Si4CGe3 in P-4m2, neutral Si vacancy (next to 4 Ge), 64-atom cell by GFN1-xTB (tight binding) -> average DOS within approximately ±0.4 eV of the Fermi level 0.209 states/eV per atom
PdSe in P42/m, Ga substituting for Pd (site 2 of 3), 1 in 16 by DFT-r2SCAN -> average DOS within approximately ±0.4 eV of the Fermi level 0.171 states/eV per atom
D024 Pt3Zr in P63/mmc, Y dopant on a Zr site (YZr) (site 2 of 2), substitution level 1/8 by DFT-HSE06 -> average DOS within approximately ±0.4 eV of the Fermi level 0.226 states/eV per atom
Ti-Cu-Al compound TiCu2Al in P4mm, neutral Al vacancy (VAl) (site 2 of 3), supercell of 48 atoms by DFT-r2SCAN -> average DOS within approximately ±0.4 eV of the Fermi level 0.441 states/eV per atom
Th-Pt-In compound ThPtIn in P-62m, neutral Th on the In site (ThIn), supercell of 27 atoms by DFT-r2SCAN -> average DOS within approximately ±0.4 eV of the Fermi level 0.522 states/eV per atom
Sr-Rh-Ga compound Sr6RhGa2 in P31m, Pb dopant on a Ga site (PbGa), substitution level 1/6 by AM05 -> average DOS within approximately ±0.4 eV of the Fermi level 0.762 states/eV per atom
neptunium diboride in P6/mmm by DFT (LDA) -> average DOS within approximately ±0.4 eV of the Fermi level 1.083 states/eV per atom, max. atomic spin moment m_s 1.059 Bohr magnetons
Ca-Sc-Cu compound CaSc2Cu9 in C2/m, neutral Cu on the Sc site (CuSc), supercell of 36 atoms by HSEsol (remark: doubtful: the k-mesh, or the interpolation on it, may be too coarse) -> average DOS within approximately ±0.4 eV of the Fermi level 0.425 states/eV per atom
Fe-Co-Pd-Ni compound FeCo2PdNi4 in P-4m2, neutral Pd vacancy (VPd), supercell of 32 atoms by r²SCAN+rVV10 -> average DOS within approximately ±0.4 eV of the Fermi level 0.834 states/eV per atom, spin polarisation near the Fermi level -66.74 %, net spin magnetization integrated over the cell 39.63 Bohr magnetons, max. atomic spin moment m_s 3.086 Bohr magnetons
MgSc5 in P-6m2, Lu substituting for Sc (site 1 of 3), 1 in 20 by r²SCAN+rVV10 -> average DOS within approximately ±0.4 eV of the Fermi level 1.577 states/eV per atom
Ti-Pd-Al compound TiPd9Al2 in P4/mmm, Li dopant on a Pd site (LiPd) (site 3 of 4), substitution level 1/36 by r²SCAN+SOC -> average DOS within approximately ±0.4 eV of the Fermi level 0.524 states/eV per atom
Ba-Ca-Au compound BaCa2Au2 in Cmc21 by HSE12s -> average DOS within approximately ±0.4 eV of the Fermi level 0.608 states/eV per atom
Ba-Ag-Ga compound Ba4Ag2Ga in R-3m, neutral Ba vacancy (VBa) (13-fold site), supercell of 28 atoms by DFT-HSE06 -> average DOS within approximately ±0.4 eV of the Fermi level 0.720 states/eV per atom
Y-Fe-In compound Y6FeIn2 in P-62m, neutral In on the Y site (InY) (14-fold site), supercell of 27 atoms by HISS -> average DOS within approximately ±0.4 eV of the Fermi level 0.563 states/eV per atom, spin polarisation near the Fermi level 11.91 %, net spin magnetization integrated over the cell 1.268 Bohr magnetons, max. atomic spin moment m_s 2.840 Bohr magnetons
Ta-Fe-Zn compound TaFe4Zn in F-43m, Zr dopant on a Ta site (ZrTa), substitution level 1/4 by DFT-r2SCAN -> average DOS within approximately ±0.4 eV of the Fermi level 0.703 states/eV per atom, spin polarisation near the Fermi level -21.62 %, net spin magnetization integrated over the cell 28.71 Bohr magnetons, max. atomic spin moment m_s 2.236 Bohr magnetons
V-Ru compound V7Ru5 in Cmmm by DFT-PBEsol -> average DOS within approximately ±0.4 eV of the Fermi level 1.094 states/eV per atom, VRH shear modulus G 114.5 GPa, polycrystalline Young's modulus (Hill) 300.7 GPa, ν_H 0.313, isotropic aggregate V_P 6.774 km s⁻¹, aggregate shear-wave velocity V_S 3.534 km s⁻¹
RuLaNAs in P4/nmm, neutral N vacancy (VN), supercell of 32 atoms by DFT-HSE06 -> average DOS within approximately ±0.4 eV of the Fermi level 0.314 states/eV per atom
magnesium rhodium silicide (MgRhSi2) in Cmcm by DFT-r2SCAN -> average DOS within approximately ±0.4 eV of the Fermi level 0.251 states/eV per atom
molybdenum gallium carbide (Mo2Ga2C) in P63/mmc by DFT-r2SCAN -> average DOS within approximately ±0.4 eV of the Fermi level 0.404 states/eV per atom
MoSi2-type AlAu2, In dopant on an Al site (InAl), substitution level 1/9 by DFT-HSE06 -> average DOS within approximately ±0.4 eV of the Fermi level 0.208 states/eV per atom
Hf2GeSb in P63/mmc, Ga dopant on a Ge site (GaGe), substitution level 1/8 by DFT-HSE06 -> average DOS within approximately ±0.4 eV of the Fermi level 0.389 states/eV per atom
tungsten titanium molybdenum telluride (W2TiMoTe8) in P3m1, Bi dopant on a Te site (BiTe) (site 8 of 8), substitution level 1/24 by rVV10 -> average DOS within approximately ±0.4 eV of the Fermi level 0.430 states/eV per atom
Co-Pt-Ni compound CoPtNi2 in I4/mmm, Fe dopant on a Co site (FeCo), substitution level 1/8 by DFT-PBEsol -> average DOS within approximately ±0.4 eV of the Fermi level 1.311 states/eV per atom, spin polarisation near the Fermi level -54.95 %, net spin magnetization integrated over the cell 28.23 Bohr magnetons, max. atomic spin moment m_s 2.859 Bohr magnetons
indium bismuth selenide (In2BiSe4) in Imma, Sb dopant on a Se site (SbSe) (next to 1 Bi and 3 In), substitution level 1/16 by r²SCAN+SOC -> average DOS within approximately ±0.4 eV of the Fermi level 0.258 states/eV per atom
Ta-Nb compound Ta2Nb in I4/mmm, neutral Ta vacancy (VTa), supercell of 27 atoms by DFT-HSE06 -> average DOS within approximately ±0.4 eV of the Fermi level 1.069 states/eV per atom
Co-Pd-Ni compound Co3PdNi3 in R3, Cd dopant on a Pd site (CdPd), substitution level 1/4 by DFT-PBEsol -> average DOS within approximately ±0.4 eV of the Fermi level 1.118 states/eV per atom, spin polarisation near the Fermi level -62.70 %, net spin magnetization integrated over the cell 28.08 Bohr magnetons, max. atomic spin moment m_s 1.760 Bohr magnetons
Ca4Zn3Sn in R-3m by MS-B86bl -> average DOS within approximately ±0.4 eV of the Fermi level 0.581 states/eV per atom
yttrium iron carbide (YFeC) in P42/mmc, neutral C vacancy (VC), supercell of 24 atoms by r²SCAN+rVV10 -> average DOS within approximately ±0.4 eV of the Fermi level 0.559 states/eV per atom, spin polarisation near the Fermi level -43.45 %, net spin magnetization integrated over the cell 14.51 Bohr magnetons, max. atomic spin moment m_s 2.751 Bohr magnetons
SnNbS2Se2 in C2/m by DFT (LDA) -> average DOS within approximately ±0.4 eV of the Fermi level 0.304 states/eV per atom
vanadium nickel silicide (VNi2Si3) in P-4m2, Nb dopant on a vanadium site (Nb_V), substitution level 1/4 by optB88-vdW -> average DOS within approximately ±0.4 eV of the Fermi level 0.592 states/eV per atom
Co-Cu compound CoCu6 in R-3m by optB88-vdW -> average DOS within approximately ±0.4 eV of the Fermi level 0.500 states/eV per atom, spin polarisation near the Fermi level -35.62 %, max. atomic spin moment m_s 1.451 Bohr magnetons
Mo4NiCuAl10 in Pmmm, neutral Mo vacancy (site 1 of 3), 32-atom cell by DFT-r2SCAN -> average DOS within approximately ±0.4 eV of the Fermi level 0.354 states/eV per atom